## cubic C (100) deposited on tetragonal Zr3GeO8 (001)
r²SCAN+rVV10 results
work of separation: 3.06 J m-2
d_min (film–substrate): 1.39 Å
dipole potential step across the interface: 0.87 eV

## 4H-SiC covered by a-Ga0.8Nb0.2O1.7
DFT-r2SCAN results
remark: a learned potential made the glass
dielectric film density: 4.458 g/cm³
insulator's high-frequency relative permittivity ε_∞: 3.368

## cubic CsPbCl3 (100)/orthorhombic AgCuS (010) heterojunction
r²SCAN+rVV10 with HSE06 band edges results
valence band step from the substrate to the film: -0.63 eV

## Ru (0001) on zircon-structured YVO4 (100)
r²SCAN+rVV10 with HSE06 band edges results
electron injection barrier: 0.57 eV

## P-3m1 Ta2C(0001) on Fm-3m Pb(111)
r²SCAN+rVV10 results
work of separation: 2.68 J m-2
d_min (film–substrate): 2.84 Å
junction contact potential: 1.43 eV

## rhombohedral CaCO3 (10-14) deposited on trigonal GaPO4 (0001)
r²SCAN+rVV10 results
d_min (film–substrate): 1.81 Å
dipole potential step across the interface: -1.49 eV

## Sb in place of Ge at the interface of GaAs on Ge(110), 1.46×10¹⁴ per cm²
DFT-r2SCAN results
energy of the substitutional solute deep inside the Ge region, relative to the primary interface site: 0.04 eV
E(Ge site, 4th atomic layer of Ge) − E(main interface site): 0.05 eV
solute energy relative to the main interface site (Ge site, second atomic layer on the Ge side): 0.07 eV
relative energy E_rel on a lattice site in the 1st atomic plane of Ge (main interface site taken as zero): 0.00 eV

## amorphous SiO2/largely crystalline HfO2 with an oxide layer of 75% Ba and 25% Rb
DFT-r2SCAN results
remark: a learned potential made the glass
ΔVt: -1.419 V
extra thickness: 3.075 Å
energy relative to the crystalline oxide, normalised per cation: -1.542 eV

## tetragonal PbClF (001) with a TiSi2 (010) [Cmcm] overlayer
r²SCAN+rVV10 with HSE06 band edges results
remark: this method failed a lab check: a barrier's change between two metals on one substrate
hole injection barrier: 3.65 eV

## orthorhombic Bi2Al4O9 (010) deposited on cubic SrTiO3 (110)
r²SCAN+rVV10 results
work of separation: 0.43 J m-2
d_min (film–substrate): 2.24 Å
dipole potential step across the interface: -1.00 eV

## hexagonal AlN (10-10) with a hexagonal Sc5Ge3 (0001) overlayer
r²SCAN+rVV10 with HSE06 band edges results
remark: this method failed a lab check: a barrier's change between two metals on one substrate
electron injection barrier: 1.98 eV
hole injection barrier: 3.66 eV

## tetragonal ZnP2 (001)/cubic Gd2Ti2O7 (100) heterojunction
r²SCAN+rVV10 with HSE06 band edges results
remark: 4f levels left out
valence band step from the substrate to the film: 2.06 eV
conduction band step from the substrate to the film: -0.31 eV